HfNF [P21/c]; DFT-r2SCAN; magnetic moment 0.00 μB per atom
La$_{3}$B$_{2}$N$_{3}$ [P2/m]; DFT-r2SCAN; magnetic moment 0.00 μB per atom
Sc11Ge10 [I4/mmm]; DFT-r2SCAN; magnetic moment 0.00 μB per atom
laihunite (Fe$_{3}$Si$_{2}$O$_{8}$); DFT-r2SCAN; magnetic moment 0.00 μB per atom
Ba2Sr2Au3 [I213]; DFT-r2SCAN; magnetic moment 0.00 μB per atom
LiSr$_{7}$W$_{16}$O$_{48}$ [P1]; r2SCAN+U; magnetic moment 0.21 μB per atom
B2 MnNi; DFT-r2SCAN; magnetic moment 2.40 μB per atom
ErPd3Zn2 [#164]; DFT-r2SCAN (remark: 4f moments left out); magnetic moment 0.00 μB per atom
Ba$_{3}$ZnO$_{4}$ [R$\bar{3}$c]; r2SCAN+rVV10; magnetic moment 0.00 μB per atom
Fe$_{3}$NiP$_{2}$ [Pmc2$_{1}$]; DFT-r2SCAN (remark: the magnetic order is undecided); magnetic moment 0.68 μB per atom
monazite-type SrSeO$_{4}$; DFT-r2SCAN; magnetic moment 0.00 μB per atom
Ta$_{4}$WSi$_{3}$ [I4/mcm]; DFT-r2SCAN; magnetic moment 0.00 μB per atom
LaPdCu [P-62m]; DFT-r2SCAN; magnetic moment 0.00 μB per atom
CdGaPS [Pca21]; DFT-r2SCAN; magnetic moment 0.00 μB per atom
Ba$_{2}$Zr$_{2}$O$_{5}$ [P4/mmm]; DFT-r2SCAN; magnetic moment 0.00 μB per atom
Na$_{2}$SiTeO$_{6}$ [R3]; DFT-r2SCAN; magnetic moment 0.00 μB per atom
In$_{6}$SnBr$_{8}$ [R$\bar{3}$]; r2SCAN+rVV10; magnetic moment 0.00 μB per atom
TiMo$_{2}$ [I4/mmm]; DFT-r2SCAN; magnetic moment 0.00 μB per atom
Pb31BiSe32 [Pm-3m]; r2SCAN+rVV10; magnetic moment 0.00 μB per atom
Ag$_{6}$PdF$_{12}$ [R$\bar{3}$]; DFT-r2SCAN; magnetic moment 0.11 μB per atom
LiTi$_{4}$N$_{4}$ [I4/m]; r2SCAN+rVV10; magnetic moment 0.00 μB per atom
chalcopyrite CuAlS$_{2}$; HSEsol; magnetic moment 0.00 μB per atom
Ca$_{16}$SnMo$_{15}$O$_{48}$ [P$\bar{1}$]; r2SCAN+U (remark: the magnetic order is undecided); magnetic moment 0.03 μB per atom
La$_{7}$In$_{3}$ [Cmmm]; r2SCAN+rVV10 (remark: the magnetic order is undecided); magnetic moment 0.06 μB per atom
In$_{3}$Se$_{4}$ [R$\bar{3}$m]; DFT-PBEsol; magnetic moment 0.00 μB per atom
NbRuB [Cmcm]; DFT-r2SCAN (remark: the magnetic order is undecided); magnetic moment 0.34 μB per atom
BaNi$_{2}$P$_{2}$ [I4/mmm]; DFT-r2SCAN; magnetic moment 0.00 μB per atom
LiIrSn4 [I4/mcm]; DFT-r2SCAN; magnetic moment 0.00 μB per atom
Bi$_{8}$CuAl$_{7}$(BO$_{3}$)$_{16}$ [P1]; DFT-r2SCAN (remark: the magnetic order is undecided); magnetic moment 0.03 μB per atom
ZrGeSb [P4/nmm]; DFT-PBEsol; magnetic moment 0.00 μB per atom
Li$_{2}$Y$_{2}$B$_{2}$TeO$_{10}$ [P2$_{1}$/c]; DFT-r2SCAN; magnetic moment 0.00 μB per atom
Li$_{2}$PbGeS$_{4}$ [I$\bar{4}$2m]; DFT-HSE06; magnetic moment 0.00 μB per atom